Computed values

crystal & space group & case & theory & remark & result \\
\hline
Mn (manganese) & Im-3m, cubic & - & DFT (PBE) & - & density of states at the Fermi level 2.244 states/eV per atom; mean Fermi velocity 3.136 10⁵ m/s; energy relative to the fcc structure 77.47 meV/atom \\
TaSiC2 & P63mc & at 6 GPa & DFT (PBEsol) & - & density of states at the Fermi level 0.361 states/eV per atom \\
C1 Ge3 Si4 & P-43m, cubic & under biaxial strain of -3% in the (001) plane & r²SCAN+rVV10 & - & density of states at the Fermi level 0.036 states/eV per atom; energy relative to the unstrained cell 21.60 meV/atom; mean in-plane stress, positive in tension -6.670 GPa \\
C1 Ge1 Pb2 & R3m, rhombohedral & shear strain of +5.4% between the [0001] and [1-100] directions & DFT-LDA & - & density of states at the Fermi level 0.264 states/eV per atom \\
MgFeAu & Amm2 & at 5 GPa & r2SCAN meta-GGA & - & density of states at the Fermi level 0.459 states/eV per atom; spin polarisation near the Fermi level -35.16 %; largest spin moment on one atom 3.006 μB \\
CrFeZnTl & P4mm & - & SCAN & not the ground state & density of states at the Fermi level 0.682 states/eV per atom; mean Fermi velocity 3.212 10⁵ m/s; spin polarisation near the Fermi level -9.97 %; largest spin moment on one atom 3.303 μB \\
Mn2 Sn3 Sr2 Zn1 & I4mm, tetragonal & - & DFT (PBEsol) & - & density of states at the Fermi level 0.605 states/eV per atom; spin polarisation near the Fermi level -32.86 %; largest spin moment on one atom 3.049 μB \\
Cd1 Ge1 S2 & I4/mcm, tetragonal & under biaxial strain of +3.6% in the (001) plane, other dimensions fixed & revTPSS & - & density of states at the Fermi level 0.362 states/eV per atom \\